First-principles data

Within r2SCAN+rVV10, BiBr2Cl (space group C2/m) is found to have a vibrational entropy (50 K) of 45.6 J/(mol K), a vibrational entropy (100 K) of 93.2 J/(mol K), a vibrational entropy (200 K) of 154.8 J/(mol K), a vibrational entropy (298 K) of 193.2 J/(mol K), a vibrational entropy (600 K) of 262.0 J/(mol K) and a vibrational entropy (1000 K) of 312.4 J/(mol K).
Within r²SCAN, epsilon-vanadyl phosphate (VO(PO4)) (space group Cc) is found to have a vibrational entropy (50 K) of 5.6 J/(mol K).
Within r²SCAN, B2BaO13S3 (space group Pnma) is found to have a vibrational entropy (50 K) of 27 J/(mol K).
Within r2SCAN+U+rVV10, Mn3O8Pd (space group R-3m) is found to have a vibrational entropy (50 K) of 7 J/(mol K).
Within r2SCAN+U, MnInGaO4 (space group Imma) is found to have a vibrational entropy (50 K) of 7.0 J/(mol K).
NbO8V3 (space group Cm) was studied in r2SCAN+U, where its vibrational entropy (50 K) equals 7 J/(mol K).